Computed values

amorphous phase of MgSiO3, reaction Si-O + HBr → Si-Br + H-O of one molecule with one Si-O bond, attack on Si with 4 O ligands, at one bond of length 1.64 Å selected for a low TS, leaving O attached to 1 Si and 2 Mg at 116° and 134° relative to the bond
functional: r²SCAN+rVV10
remark: not checked against measurements; a learned potential made the glass; other bonds change too; the search is unsure in glasses with a metal
pre-reactive complex energy relative to the separated reactants (free molecule and empty glass): 1.02 eV

bare monoclinic ZrO2(001), ordered monolayer of the phosphonic acid C18H39O3P (R-PO(OH)2 → RPO3H* + H*, R = octadecyl, H* on a surface anion), 2.48 molecules per nm², 2 per cell
functional: BEEF-vdW on rev-vdW-DF2 geometries
remark: not checked against measurements; the surface may rebuild to a lower form; protons moved, so the layer isn't quite the equation's product; includes a rearrangement of the surface
reaction energy per molecule relative to the uncoated surface and gas-phase molecules (negative = favorable): -3.60 eV

gaseous Nb(SH)5, name: pentakis(sulfanyl)niobium
functional: G0W0@ωB97X-D3(BJ)//ωB97X-D3(BJ)
remark: not checked against measurements
vertical ionization energy from occupied level 7 (counted from the HOMO, degenerate levels as one): 11.8 eV
vertical ionization energy from occupied level 8 (counted from the HOMO, degenerate levels as one): 13.5 eV
vertical ionization energy from occupied level 9 (counted from the HOMO, degenerate levels as one): 14.2 eV
vertical ionization energy from occupied level 10 (counted from the HOMO, degenerate levels as one): 14.7 eV
vertical ionization energy from occupied level 11 (counted from the HOMO, degenerate levels as one): 21.9 eV
vertical ionization energy from occupied level 12 (counted from the HOMO, degenerate levels as one): 22.4 eV

Al8SbAs7 (F-43m), interstitial F, an ordered alloy, with the pure elements as reservoirs
functional: rev-vdW-DF2 with HSE06 band edges
remark: a lower state may be missing; not checked against measurements
defect formation energy at mid-gap: -3.26 eV
equilibrium charge state for a mid-gap Fermi level: -1 e

pre-reaction complex of the gas-phase protolysis Ga(C2H5)3 + CH3SH → Ga(C2H5)2(CH3S) + C2H6, 2S+1 = 1
functional: ωB97X-D3(BJ)
d(H–C) for the bond formed by the reaction: 3.24 Å
H-C MBO (bond formed on reaction): 0.00

gaseous GeH3(NEtMe), name: (ethylmethylamino)germane
functional: G0W0@ωB97X-D3(BJ)//ωB97X-D3(BJ)
remark: not checked against measurements
vertical ionization energy from occupied level 11 (counted from the HOMO, degenerate levels as one): 21.9 eV
vertical ionization energy from occupied level 12 (counted from the HOMO, degenerate levels as one): 23.9 eV
vertical ionization energy from occupied level 13 (counted from the HOMO, degenerate levels as one): 27.6 eV

CSi (F-43m, #216), C-site N at the 90° Si-core Shockley partial, Burgers vector 1/6⟨112⟩, line along ⟨110⟩, glide plane (111), core structure: glide set, with the double-period reconstruction, one defect per 12.3 Å of line
functional: HSE06 on r²SCAN geometries
remark: not checked against measurements
lowest-formation-energy charge state in the dislocation core, EF at midgap: 1 e
ground-state charge of the defect in bulk material away from the dislocation, EF at the middle of the band gap: 1 e

GaN, defect pair of calcium incorporated on the gallium sublattice and scandium incorporated on the gallium sublattice, charge 0, spin 1/2, about C1 symmetry, nucleus: N with 3 Ga at 1.96 to 1.99 Å and 1 Ca at 2.25 Å, with the most spin
functional: r²SCAN on HSE06 geometries
¹⁴N nuclear quadrupole coupling constant: 2.73 MHz
Voronoi atomic spin population ρ: 0.642 electrons

bare CoSi2(111), ending in a Si-Co-Si trilayer, ordered monolayer of the amine C18H39N (R-NH2 → RNH2*, R = octadecyl)
functional: rev-vdW-DF2
remark: this kind of calculation missed its lab check; at one density or more, not every molecule is bonded to the surface
optimal packing density among 3.28, 4.1 and 5.47 (lowest energy per molecule): 3.28 molecules/nm²

monoclinic HfO2, defect pair of tungsten incorporated on the hafnium sublattice and interstitial hydrogen, charge 0, spin 1/2, about C1 symmetry, nucleus: H with 1 W at 1.64 Å, part of the defect, 1.64 Å from the atom with the most spin
functional: HSE06
isotropic component of the ¹H hyperfine tensor: -56.7 MHz
¹H anisotropic hyperfine constant b (A∥ = a + 2b): 10.8 MHz
Voronoi atomic spin population ρ: -0.003 electrons
PAW-sphere s spin population of the atom: -0.014 electrons
local p-channel spin population (PAW-sphere projection): 0.001 electrons

ordered In0.25Al0.75P (P-43m, #215), platinum incorporated on the aluminum sublattice, alloy with ordered site occupancies
functional: r²SCAN with HSE06 band edges
remark: spin-orbit coupling matters here, and is left out; less sure for a partly filled d or f shell; a charge may not be stable; the host's gap may be too narrow
charge-state transition level (2+/+) referenced to the VBM: 0.10 eV
charge-state transition level (2+/+) under the CBM: 2.30 eV

amorphous ZrO2/amorphous SiO2 heterostructure, Zr atom (bonded to 6 O at 1.94 to 2.55 Å; 2.8 Å from the defect's centre; 1.8 Å into the amorphous ZrO2 from the interface) at interstitial H (charge +1; 0.9 Å into the amorphous ZrO2 from the interface) in a stack
functional: HSE06 ΔSCF
remark: atoms' shifts narrowly missed their lab check; one small model of the interface; includes a wider rearrangement of the stack
ΔBE (Zr 3d, same atom, with defect minus without): 0.15 eV

bare Ir(111), band of the Ir-F stretch of F bonded to Ir and Mo (2 modes per cell) at the reacting site after the step MoF6 → MoF5* + F*, 1.0 nm² cell
functional: rev-vdW-DF2
remark: such values missed their lab check in r2SCAN+rVV10; the product may have lower forms
intensity-weighted centroid of the harmonic frequencies: 394 cm⁻¹

beta-N4Si3, defect pair of interstitial oxygen and interstitial oxygen, total magnetic moment 0 μB for q = 0 and 1 μB for q = -1, metastable configuration at q = -1
functional: DD-r²SCAN
remark: a lower electronic state was found; such values missed their lab check
photoluminescence linewidth at 0 K for recombination of a conduction-band electron with the defect in charge state 0: 0.58 eV
FWHM at 0 K of the luminescence from hole capture by a centre of charge -1: 0.59 eV

C_Si near the nitrided SiO2/4H-SiC(11-20) interface, interface 1, 3.7 Å deep in SiC (4H polytype), site with C coordination number 4
functional: TASK
remark: one site in one model; the same calculation in HSE06 missed its lab check
effective correlation energy U_eff at charge state 0: 3.09 eV
effective correlation energy U_eff at charge state -1: 0.25 eV

gaseous Ti(C5Me5)H3, name: trihydrido(pentamethylcyclopentadienyl)titanium
functional: binary-encounter-Bethe (BEB) theory on G0W0 levels//ωB97X-D3(BJ)
remark: not checked against measurements
σ_ion (total, electron impact, 70 eV): 31.8 Å²
σ_ion (total, electron impact, 100 eV): 30.7 Å²
σ_ion (total, electron impact, 200 eV): 24.1 Å²
σ_ion (total, electron impact, 500 eV): 14.0 Å²
σ_ion (total, electron impact, 1000 eV): 8.48 Å²

CH2OH adsorbed on Ru(0001) precovered with p-cymene at 0.6 molecules per nm², 1.59 nm² cell, cymene: p-cymene
functional: r²SCAN+rVV10//rev-vdW-DF2
remark: the same calculation in rev-vdW-DF2 missed its lab check on clean surfaces; the clean surface's cell may differ in width
ΔE_ads relative to the clean surface (positive = weaker adsorption): 0.05 eV

H2O* + F* -> HF* + OH* on Al/Cu-terminated θ CuAl2 (101)
functional: RPBE//rev-vdW-DF2
remark: a lower minimum lies just before the saddle
Ea relative to separately adsorbed reactants: 0.65 eV

MFM capacitor at V = 0 (film: Pca21 Hf0.5Zr0.5O2 (001), both electrodes: TiN (111) with Ti termination), 8 cation planes thick, ordered alloy, rock-salt TiN strained to fit the film, abrupt single-domain model, polarization counted from cubic fluorite, with La in place of all the outermost cations and 1/2 O removed for each outermost cation at its top interface
functional: RPBE on r²SCAN+rVV10 geometries
remark: not checked against measurements; sensitive to spin; such voltages were far off in lab checks, mostly with the wrong sign
built-in potential at zero displacement field (top minus bottom electron barrier): 0.85 V

GaAlAs2 (P-4m2) with Mg on 6.25% of the Ga sites (6.8×10²⁰ cm⁻³), ordered alloy, periodic array of neutral dopants, at the undoped r2SCAN lattice, no spin-orbit coupling
functional: LAK on r²SCAN geometries
remark: the same calculation in HSE06 missed its lab check
increase in the optical absorption threshold energy: 0.256 eV
m*_opt (holes): 0.525 mₑ
unscreened plasma frequency: 1.34 eV

α-quartz SiO2 (P3221), Al on Si's site next to a vacancy of O, net spin 0 μB at charge +1 and 1 μB at charge 0, in a metastable form at charge 0
functional: r2SCAN
remark: one charge is never the lowest (negative U)
ΔQ (+1/0): 4.03 amu^½ Å
largest single-atom relaxation between charge states +1 and 0: 0.66 Å

TiN(111), with a full layer of O in the places of the next N, and H on one O in three, surface O atom (bonded to 3 Ti; 0.2 Å below the adsorbate-free surface's top heavy atom) beside the adsorbed product of the step O-H* + AlMe3 → O-AlMe2* + CH4, coverage 1.08 per nm²
functional: r²SCAN ΔSCF on r²SCAN+rVV10 geometries
remark: its lab check passed, but had no case like this; an idealized termination; the product may have lower forms
O 1s BE (vs. EF, one-point calibration to experiment): 530.10 eV

alpha-quartz GeO2, defect pair of a germanium vacancy defect and interstitial hydrogen, charge -1, C1 symmetry, atom: the defect's O, with 1 O and 1 Ge as neighbours
functional: r2SCAN
Einstein wavenumber ν̃_E in the stiffest direction with the remaining atoms held fixed: 703 cm⁻¹
single-atom vibrational frequency along the axis of intermediate stiffness with all other atoms frozen: 560 cm⁻¹
lowest principal Einstein frequency of the atom with the rest of the lattice held fixed: 168 cm⁻¹

the intermediate in the aqueous oxidation of the Si-Si bond of Si(SiH3)2F-SiH3 (a cluster model of silicon) by H2O2 with NH3, 3 further explicit waters, etchant at 1 mol/L, its parts already together, multistep oxidation; at this point: adduct
functional: B3LYP-D4/C-PCM
Si–Si_LG distance (LG: leaving group): 2.354 Å
interatomic distance between Si and O in the new bond: 1.894 Å
angle θ between the newly formed bond and the bond to the leaving group (LG): 93 deg